ordered GeS$_{0.5}$Te$_{0.5}$ [Cm, monoclinic] by TPSS => calculated energy band gap 0.7 eV
CoNiCu2 [Pmm2], +1.5% uniaxial strain along [001], other dimensions held by PET-OMat-S (machine-learned potential) => strain energy per atom 2.138 meV per atom, uniaxial stress (tension positive) 3.964 GPa
C1 Ge1 Si6 [R3, rhombohedral], (0001) plane strained biaxially by -3% by r²SCAN => perpendicular strain ε$_⊥$ along the (0001) normal 2.547 %
Li3In [Fm-3m], on the lattice of Li3Cd by PBEsol => bulk modulus 27 GPa